Calculated properties

CsRbNaIrCl6 in F-43m, No. 216 by vdW-DF3-opt2 => average electron effective mass 0.64 mₑ